DFT results

monoclinic HfTiSe2Te2 (space group P2/m, No. 10), -1% [010] uniaxial strain by HSE06+D3(BJ) → lowest optical phonon at the zone centre (negative if imaginary) -213.2 cm⁻¹
NaCa2AgBr6 (space group R3) by DFT-PBEsol → static dielectric constant 7.6
hexagonal Ta2P3 (space group P-6m2, No. 187), same cell size and shape as Mo2P3 by DFT-r2SCAN → theoretical band gap 0.00 eV
MgMnCo4Au2N2 (space group I4/mmm) by DFT-PBEsol → bulk modulus 199 GPa
monoclinic WVGeSi3 (space group Cm, No. 8) by DFT-r2SCAN → formation energy -0.25 eV/atom
rhombohedral LuScB2O6 (space group R-3, No. 148), same cell size and shape as LuAlB2O6 by DFT-r2SCAN → mean distance to the nearest neighbour 1.500 Å, mean distance from the Sc site to its 6 nearest neighbours 2.032 Å
monoclinic Cs4AuHCl2 (space group P2/m, No. 10), +1.5% axial strain along [010] at fixed cross-section by DFT-HSE06 → theoretical band gap 3.25 eV
SrPdH2 (space group R-3m), on the lattice of BaPdH2 by M06-2X → theoretical band gap 3.64 eV
tetragonal TaRhPt2 (space group P4/mmm, No. 123) by DFT (LDA) → density of states within about 0.2 eV of the Fermi level 0.277 states/eV per atom, mean Fermi velocity 3.552 10⁵ m/s
Ti2MoAlN2 (space group Imm2), at 16 GPa by DFT (LDA) → volume 10.8 Å³/atom
orthorhombic MnInNO (space group Pmc2_1, No. 26) by r2SCAN+rVV10 (remark: not the ground state) → density of states within about 0.2 eV of the Fermi level 0.130 states/eV per atom, spin polarisation near the Fermi level 72.69 %, largest spin moment on one atom 4.125 μB
rhombohedral CaAg4Sb2 (space group R-3m, No. 166) by DFT-PBEsol → theoretical band gap 0.00 eV
rhombohedral InGa3PAs3 (space group R3m, No. 160), +1% [1-100] uniaxial strain by r2SCANh → theoretical band gap 0.95 eV
YCuSnS3 (space group Ama2) by PET-OMat-S (machine-learned potential) → lowest optical phonon at the zone centre (negative if imaginary) 53.47 cm⁻¹
orthorhombic Al2In2PAsSb2 (space group Fmm2, No. 42) by DFT-HSE06 → lowest optical phonon at the zone centre (negative if imaginary) 64.65 cm⁻¹
cubic perovskite BaNbO3 (space group Pm-3m, No. 221), external pressure of 15 GPa by HSEsol → density of states within about 0.2 eV of the Fermi level 0.162 states/eV per atom